DFT results

Task: estimate the HSE06 (partly with r²SCAN force constants) + T-matrix and Boltzmann transport result for carbon-site platinum in zinc-blende silicon carbide (1 × 10²⁰ cm⁻³ defects in the +1 charge state, 1 unpaired electron each, at 300 K in the relaxation time approximation, excluding scattering by free carriers) (remark: the same calculation in r2SCAN missed its lab check on dopants that give free carriers; the defect's scattering is probably a little low; leaves out scattering by the defect's spin or reorientation; from a small supercell, whose images affect the defect strongly).
Answer: 50% accumulation frequency of the lattice thermal conductivity 6.0 THz and phonon MFP Λ at κ_cum/κL = 50% 110 nm

Q: What does r²SCAN + T-matrix and Boltzmann transport give for substitutional aluminum in diamond (carbon) (300 K, defect conc. 1E20/cm3, q = +1, 2 unpaired e⁻, relaxation-time approx., excl. free-carrier scattering) (remark: this method missed its lab check on dopants that give free carriers; leaves out scattering by the defect's spin or reorientation; rough, as its spin state depends on the k-points; sensitive to a small gap between the defect's levels)?
A: The 50% accumulation frequency of the lattice thermal conductivity is 5.4 THz and the phonon MFP Λ at κ_cum/κL = 50% is 1300 nm.